Calculated properties

r2SCAN gives Ti5Ir4Ga (P4/mmm) a field gradient Vzz (Ga) of -1.53 ×10²¹ V/m², a field gradient's asymmetry (Ga) of 0.00, a quadrupole coupling size (Ga) of 6.32 MHz and a highest NQR line (Ga) of 3.16 MHz.
r2SCAN gives NbAl10 (Fd-3m) a field gradient Vzz (Nb) of -5.90 ×10²¹ V/m², a field gradient's asymmetry (Nb) of 0.00, a quadrupole coupling size (Nb) of 45.7 MHz and a highest NQR line (Nb) of 7.61 MHz.
r2SCAN gives TiNbGe2As2 (P4mm) a field gradient Vzz (Ti) of -1.76 ×10²¹ V/m², a field gradient's asymmetry (Ti) of 0.00, a quadrupole coupling size (Ti) of 10.5 MHz, a highest NQR line (Ti) of 2.25 MHz, a field gradient Vzz (Nb) of -4.33 ×10²¹ V/m² and a field gradient's asymmetry (Nb) of 0.00.
r2SCAN+rVV10 predicts that IF3 (Pnma) has a field gradient Vzz (I) of -223 ×10²¹ V/m², a field gradient's asymmetry (I) of 0.11, a quadrupole coupling size (I) of 3715 MHz and a highest NQR line (I) of 1112 MHz.
r2SCAN+rVV10 predicts that Mo₂WSe₆ (P3m1) has a field gradient Vzz (W) of -17.4 ×10²¹ V/m² and a field gradient's asymmetry (W) of 0.00.
r2SCAN predicts that MnVCAs (P3̄m1) has a field gradient Vzz (V) of 0.16 ×10²¹ V/m², a field gradient's asymmetry (V) of 0.87, a quadrupole coupling size (V) of 0.199 MHz, a highest NQR line (V) of 0.039 MHz, a field gradient Vzz (Mn) of -1.28 ×10²¹ V/m² and a field gradient's asymmetry (Mn) of 0.44.
r2SCAN gives Cr₅Mo (Cmmm) a field gradient Vzz (Mo) of -3.79 ×10²¹ V/m², a field gradient's asymmetry (Mo) of 0.21, a quadrupole coupling size (Mo) of 2.02 MHz and a highest NQR line (Mo) of 0.600 MHz.
r2SCAN predicts that Zn₃AuPdIrZr₃ (P6̄) has a field gradient Vzz (Zr) of 4.37 ×10²¹ V/m², a field gradient's asymmetry (Zr) of 0.28, a quadrupole coupling size (Zr) of 18.6 MHz, a highest NQR line (Zr) of 5.50 MHz, a field gradient Vzz (Pd) of 13.1 ×10²¹ V/m² and a field gradient's asymmetry (Pd) of 0.00.
r2SCAN predicts that Ir₇Tb₄Ge₆ (Im3̄m) has a field gradient Vzz (Ge) of 1.51 ×10²¹ V/m², a field gradient's asymmetry (Ge) of 0.00, a quadrupole coupling size (Ge) of 7.16 MHz and a highest NQR line (Ge) of 1.19 MHz.
r2SCAN predicts that Ag₂CoLa₆ (P2₁/c) has a field gradient Vzz (Co) of -4.14 ×10²¹ V/m², a field gradient's asymmetry (Co) of 0.47, a quadrupole coupling size (Co) of 42.0 MHz, a highest NQR line (Co) of 8.80 MHz, a field gradient Vzz (Ag) of -3.40 ×10²¹ V/m² and a field gradient's asymmetry (Ag) of 0.89.
r2SCAN+rVV10 gives ordered La₃GeTe₁.₅Se₀.₅ (C2/m) a field gradient Vzz (Ge) of 0.83 ×10²¹ V/m², a field gradient's asymmetry (Ge) of 0.79, a quadrupole coupling size (Ge) of 3.95 MHz, a highest NQR line (Ge) of 0.624 MHz, a field gradient Vzz (Se) of -1.40 ×10²¹ V/m² and a field gradient's asymmetry (Se) of 0.07.
r2SCAN gives SrPdS₂O₈ (R3̄) a field gradient Vzz (Sr) of -0.37 ×10²¹ V/m², a field gradient's asymmetry (Sr) of 0.01, a quadrupole coupling size (Sr) of 2.75 MHz, a highest NQR line (Sr) of 0.459 MHz, a field gradient Vzz (S) of -0.26 ×10²¹ V/m² and a field gradient's asymmetry (S) of 0.11.